First-principles data

Ru growth on Ru(0001) by thermal ALD with EBBDRu followed by (CH₃)₃CNH₂, doses: 10 Pa for 2 s then 100 Pa for 10 s, with 5 s purges, PhEt: ethylbenzene / a mean-field microkinetic model on optB88-vdW//rev-vdW-DF2 (worse than guessing on published processes) (remark: this model missed its lab check; the precursor already loosens a ligand as it lands; the model has no sink for the precursor's carbon, so any that stays limits growth; no growth of Ru, with solid C favoured; that may be false, as this functional puts deposition too far uphill) / net Ru loading per cycle at T = 100 °C 0.00 atoms/nm² / net Ru loading per cycle at T = 200 °C 0.00 atoms/nm² / net Ru loading per cycle at T = 400 °C 0.00 atoms/nm²
thermal ALD growth of RuSi by alternating exposure of Ru/Si-terminated CsCl-type RuSi(110) to RuH₂(PF₃)₄ and then SiH₂Cl₂, doses: 10 Pa for 2 s then 100 Pa for 10 s, with 5 s purges / a mean-field microkinetic model on rev-vdW-DF2 (worse than guessing on published processes) (remark: this model missed its lab check; growth from the precursor alone may be false; some by-products' volatility is assumed; self-limited growth, off the film's composition) / net Ru loading per cycle at T = 100 °C 0.51 atoms/nm² / net Si loading per cycle at T = 100 °C 0.76 atoms/nm²